ωB97M-V/SMD//B3LYP-D4 predicts that the aqueous-phase attack of the HF2⁻ ion that cleaves the Si–N bond of SiF3-N(SiH3)2 (a cluster representing silicon nitride) (A-type (associative) path, +1 explicit H2O, 1 M etchant) (remark: this method missed its lab check; with so few waters the barrier may be far off; ωB97M-V's Si-N barriers are far below those from measured etch rates) has a Gibbs free energy barrier at 25 °C (largest rise from the reactants or any preceding minimum) of 45.9 kJ mol⁻¹ and a base-10 logarithm of the per-bond Eyring rate in s⁻¹ at 25 °C and an etchant concentration of 1 mol L⁻¹ of 4.7.
LC-ωPBE-D3(BJ)/SMD//B3LYP-D4 predicts that the aqueous cleavage of the Si-C bond of Si(OH)F2-CH2SiH3 (a cluster model of SiC or SiCO) by water (helped by ethylenediamine) (1 M etchant, 3 more waters treated explicitly, associative channel) (remark: this method missed its lab check) has a Gibbs free energy barrier at 25 °C (largest rise from the reactants or any preceding minimum) of 138.0 kJ mol⁻¹ and a base-10 logarithm of the per-bond Eyring rate in s⁻¹ at 25 °C and an etchant concentration of 1 mol L⁻¹ of -11.4.
ωB97M-V/SMD//B3LYP-D4 gives the aqueous cleavage of the Si-O bond of Si(OH)2-O in the ring Si(OH)2O(SiH2O)2 (a cluster model of strained SiO2) by F⁻ with NH4⁺ (extra explicit H2O: 3, etchant: 1 mol/L, preassociated, mechanism: associative) (remark: this method missed its lab check) a Gibbs free energy barrier at 25 °C (largest rise from the reactants or any preceding minimum) of 46.6 kJ mol⁻¹ and a log10 of the per-bond transition state theory rate in s⁻¹ at 25 °C with 1 M preformed etchant complex of 4.6.
r2SCAN-D4/SMD//B3LYP-D4 gives attack of two HF on the B–O bond of B(OH)F-OSi(OH)3 (borosilicate glass cluster model) in water (associative alternative to the most favorable pathway found, 1 M etchant as a preformed complex, 3 added explicit waters) (remark: this method missed its lab check) a Gibbs free energy barrier at 25 °C (largest rise from the reactants or any preceding minimum) of 46.0 kJ mol⁻¹.
PBE0-D3(BJ)/SMD//B3LYP-D4 gives the aqueous cleavage of the Si-O bond of Si(OH)3-OSO2OH (a cluster model of SiO2 in sulfuric acid) by H3PO4 with H3O⁺ (extra explicit H2O: 3, etchant: 1 mol/L, preassociated, mechanism: associative) (remark: this method missed its lab check) a Gibbs free energy barrier at 25 °C (largest rise from the reactants or any preceding minimum) of 48.0 kJ mol⁻¹ and a log10 of the per-bond transition state theory rate in s⁻¹ at 25 °C with 1 M preformed etchant complex of 4.4.
LC-ωPBE-D3(BJ)/SMD//B3LYP-D4 gives the MoO2(OH)-NHMoO2OH + HF2⁻ reaction in water (Mo–N cleavage, cluster model of an oxidized Mo nitride surface) (alternative path (not the lowest found) with the incoming ligand adding to the metal first, 3 extra explicit waters, 1 M etchant) (remark: this method missed its lab check; the metal has fewer neighbors than in many solids, so may react far more easily than its film; the metal may hold too few waters; ωB97M-V's barriers on metals are below measured ones; forms with a further bridge, which can be much lower, were left out) a Gibbs free energy barrier at 25 °C (largest rise from the reactants or any preceding minimum) of 35.4 kJ mol⁻¹.
r2SCAN-D4/SMD//B3LYP-D4 gives the aqueous oxidation of the Si-H bond of Si(CH3)3-H (a cluster model of hydrogen-rich SiC or SiCO) by HO2⁻ (3 further explicit waters, etchant at 1 mol/L, a second alternative to the lowest path found, multistep oxidation) (remark: this method missed its lab check) a Gibbs free energy barrier at 25 °C (largest rise from the reactants or any preceding minimum) of 76.8 kJ mol⁻¹.
ωB97M-V/C-PCM//B3LYP-D4 gives the aqueous-phase Si–N bond cleavage of Si(SiH3)2(NH2)–NHSiH3 (Si-rich nitride cluster) by HF (explicit solvation by 3 further H2O, 1 mol dm⁻³ etchant, associative mechanism as an alternative to the lowest route found) (remark: this method missed its lab check; rough, as a constrained structure stands in for a saddle; ωB97M-V's Si-N barriers are far below those from measured etch rates) a Gibbs free energy barrier at 25 °C (largest rise from the reactants or any preceding minimum) of 81.4 kJ mol⁻¹.
PBE0-D3(BJ)/SMD//B3LYP-D4 predicts that Si–N bond cleavage in Si(NHSiH3)(OH)2-NHSiH3 (a silicon nitride cluster model) by HF2⁻ with NH4⁺ in aqueous solution (3 additional explicit solvent waters, etchant standard state 1 mol/L, etchant pieces together from the start, second alternative route, associative) (remark: this method missed its lab check; ωB97M-V's Si-N barriers are far below those from measured etch rates) has a Gibbs free energy barrier at 25 °C (largest rise from the reactants or any preceding minimum) of 57.2 kJ mol⁻¹.
PBE0-D3(BJ)/SMD//B3LYP-D4 gives the H3O⁺-assisted aqueous reaction of HF with the low-k SiOCH model cluster Si(CH3)F2-OSiH3 that breaks the Si–O bond (extra explicit H2O: 3, etchant: 1 mol/L, preassociated, mechanism: associative) (remark: this method missed its lab check) a Gibbs free energy barrier at 25 °C (largest rise from the reactants or any preceding minimum) of 70.6 kJ mol⁻¹ and a log10 of the per-bond transition state theory rate in s⁻¹ at 25 °C with 1 M preformed etchant complex of 0.4.
LC-ωPBE-D3(BJ)/SMD//B3LYP-D4 predicts that aqueous H2F3⁻ scission of the Si-O bond of Si(OH)2-O within the cyclic cluster Si(OH)2O(SiH2O)4, a SiO2 model (1 M etchant, 3 more waters treated explicitly, associative channel) (remark: this method missed its lab check) has a Gibbs free energy barrier at 25 °C (largest rise from the reactants or any preceding minimum) of 46.0 kJ mol⁻¹ and a base-10 logarithm of the per-bond Eyring rate in s⁻¹ at 25 °C and an etchant concentration of 1 mol L⁻¹ of 4.7.
r2SCAN-D4/SMD//B3LYP-D4 gives the aqueous cleavage of the Si-Si bond of SiH-Si at a corner of a ten-atom cage cut from silicon and capped with H, as on a (111) face (a cluster model of silicon) by HF2⁻ with NH4⁺ (3 further explicit waters, etchant at 1 mol/L, its parts already together, an alternative to the lowest path found, direct path with no adduct) (remark: this method missed its lab check) a Gibbs free energy barrier at 25 °C (largest rise from the reactants or any preceding minimum) of 127.6 kJ mol⁻¹.
PBE0-D3(BJ)/SMD//B3LYP-D4 predicts that the aqueous cleavage of the Ti-O bond of Ti(OH)3-OTi(OH)3 (a cluster model of TiO2) by acid hydrolysis with H3O⁺ (no further explicit waters, etchant at 1 mol/L, hydrolysis) (remark: this method missed its lab check; the metal has fewer neighbors than in many solids, so may react far more easily than its film; the metal may hold too few waters; with so few waters the barrier may be far off; ωB97M-V's barriers on metals are below measured ones; forms with a further bridge, which can be much lower, were left out) has a Gibbs free energy barrier at 25 °C (largest rise from the reactants or any preceding minimum) of 50.1 kJ mol⁻¹ and a base-10 logarithm of the per-bond Eyring rate in s⁻¹ at 25 °C and an etchant concentration of 1 mol L⁻¹ of 4.0.
PBE0-D3(BJ)/SMD//B3LYP-D4 gives rupture of the Si-C bond between SiF3 and CH=CH2 by OH⁻ in water (a cluster model of low-k, pristine or post-plasma) (explicit solvation by 3 further H2O, 1 mol dm⁻³ etchant, associative mechanism as an alternative to the lowest route found) (remark: this method missed its lab check; rough, as a constrained structure stands in for a saddle) a Gibbs free energy barrier at 25 °C (largest rise from the reactants or any preceding minimum) of 124.9 kJ mol⁻¹.
r2SCAN-D4/SMD//B3LYP-D4 gives the aqueous cleavage of the Si-O bond of Si(CH3)3-OH (a cluster model of a low-k organosilicate) by water (3 further explicit waters, in pure water, direct path with no adduct) (remark: this method missed its lab check) a Gibbs free energy barrier at 25 °C (largest rise from the reactants or any preceding minimum) of 144.3 kJ mol⁻¹ and a log10 k (Eyring, per bond, k in s⁻¹, 25 °C, pure water) of -12.5.
r2SCAN-D4/SMD//B3LYP-D4 gives the wet chemical oxidation of the Si-Si bond of Si(SiH3)2(OH)-SiH3 (Si cluster model) with aqueous H2O2 (explicit solvation by 4 extra H2O, etchant conc. 1 M, nonconcerted oxidation, alternate mechanism to the lowest found) (remark: this method missed its lab check) a Gibbs free energy barrier at 25 °C (largest rise from the reactants or any preceding minimum) of 69.2 kJ mol⁻¹.